## HfRu₂Cu (P4/mmm)
r2SCAN results
average DOS within approximately ±0.2 eV of the Fermi level: 1.058 states/eV per atom
average electron speed at the Fermi level: 3.561 10⁵ m/s

## NbRu2Fe (P4/mmm)
PBEsol+SOC results
theoretical VBM–CBM gap: 0.00 eV